Calculations on corundum-type Ga<sub>2</sub>O<sub>3</sub> (-3.6% biaxial strain in the (10-10) plane) with BLYP yield an energy relative to the unstrained structure of 26.56 meV per atom and a ⟨σ<sub>∥</sub>⟩ (tension positive) of -11.60 GPa.

Calculations on Be<sub>3</sub>MgSeTe<sub>3</sub> in R3m (-2.4% uniaxial strain along [0001]) with GFN1-xTB (tight binding) (remark: without LO-TO splitting) yield a top zone-centre optical mode of 671 1/cm.

With DFT-HSE06, we obtain for Sc<sub>2</sub>B<sub>3</sub>C in Imm2 a mean atomic volume of 9.4 Å³ per atom.

Calculations on AuBr in I4<sub>1</sub>/amd with DFT (LDA) yield a theoretical minimum direct band gap of 1.870 eV.

With M06-SX, we obtain for Y<sub>3</sub>GaAl<sub>2</sub>N<sub>6</sub> in P3m1 a theoretical minimum direct band gap of 3.364 eV and a harmonic mean of the directional hole effective masses of 1.948 m_e.

Calculations on LaInAl<sub>2</sub>N<sub>4</sub> in I-4 with DFT-HSE06 yield a theoretical minimum direct band gap of 2.339 eV.

Calculations on Zr<sub>2</sub>AlSi<sub>2</sub> in C2/c with PET-OMat-S (machine-learned potential) yield a lowest optical-branch frequency at the BZ center (negative for an imaginary mode) of 120.5 1/cm.

Calculations on Ra2MgSeO6 in Fm-3m with DFT-PBEsol yield an effective mass of electrons of 0.22 m_e.

Calculations on SiGe4 in R3m with MS2 yield a theoretical band gap of 0.72 eV. As measured, Ge0.8Si0.2 (alloy, Fd-3m) has a band gap of 0.86 eV (single crystal).

With DFT-HSE06, we obtain for La<sub>3</sub>Au<sub>3</sub>BiSbPH<sub>3</sub> in R3 a max. Γ phonon freq. (computed cell) of 1315 1/cm and a mixing energy relative to La<sub>3</sub>Au<sub>3</sub>Bi<sub>2</sub>SbH<sub>3</sub> and La<sub>3</sub>Au<sub>3</sub>SbP<sub>2</sub>H<sub>3</sub> in the R3 structure of -4.039 meV per atom.

With DFT-PBEsol, we obtain for GdSF in P4/nmm a lowest optical-branch frequency at the BZ center (negative for an imaginary mode) of 85.35 1/cm.

Calculations on Hf<sub>4</sub>NiAl in I422 with PET-OMat-S (machine-learned potential) yield a G<sub>H</sub> of 24.23 GPa, a Hill-averaged Young's modulus of 67.70 GPa, a stiffness matrix element C11 of 147.7 GPa, a stiffness matrix element C12 of 103.9 GPa, a stiffness matrix element C13 of 90.25 GPa and a stiffness matrix element C33 of 127.5 GPa.

With DFT-HSE06, we obtain for V<sub>3</sub>Li in Cmmm an electronic density of states near the Fermi level (within about 0.2 eV) of 0.591 states/eV per atom and a mean Fermi speed of 4.605 10⁵ m/s.

Calculations on ScZr<sub>2</sub>MgN in P4/mmm (+1.6% biaxial strain in the (001) plane) with DFT-r2SCAN yield a (001) out-of-plane strain of -0.964 %.

With DFT-HSE06, we obtain for Ti3Ru in Pm-3n (remark: doubtful: it includes the strain energy of another functional's geometry) a heat of formation of -0.27 eV/atom.

With HISS, we obtain for Ni<sub>2</sub>AlGe in P4/mmm an electronic density of states near the Fermi level (within about 0.4 eV) of 0.191 states/eV per atom and a max. Γ phonon freq. (computed cell) of 329.9 1/cm.

Calculations on HfCrSi<sub>2</sub>C<sub>4</sub> in P3m1 with MACE-MPA-0 (machine-learned potential) (remark: doubtful: the cell is unstable against strain in DFT) yield a bulk modulus B of 158 GPa.

With PET-OMat-S (machine-learned potential), we obtain for Al<sub>8</sub>In in I4/mmm a lowest optical-branch frequency at the BZ center (negative for an imaginary mode) of 65.91 1/cm.

With PET-OMat-S (machine-learned potential), we obtain for Rb<sub>2</sub>NaCe<sub>3</sub>S<sub>6</sub> in C2/m a polycrystalline shear wave velocity of 2.314 km s⁻¹ and a θ<sub>D</sub> from elastic constants of 249.3 K.

With DFT-r2SCAN, we obtain for Rb<sub>2</sub>NaGaI<sub>4</sub> in P2/m (at 2 GPa) a maximum first-shell bond length around iodine of 3.546 Å and a ΔV/V of -10.47 %.

With DFT-PBEsol, we obtain for ordered Ge<sub>3</sub>Mo<sub>0.5</sub>W<sub>0.5</sub>Co<sub>2</sub> in I4/mmm a bulk modulus B of 194 GPa.

Calculations on HfSi<sub>4</sub>C<sub>5</sub> in Cm with PET-OMat-S (machine-learned potential) yield a mean atomic volume of 11.7 Å³ per atom.

Calculations on NbRu<sub>5</sub>Al<sub>4</sub> in P4/mmm with DFT-HSE06 yield a theoretical band gap of 0.00 eV.

Calculations on BaHgO<sub>2</sub> in P6<sub>3</sub>/mmc with DFT-PBEsol (remark: without LO-TO splitting) yield a top zone-centre optical mode of 701 1/cm.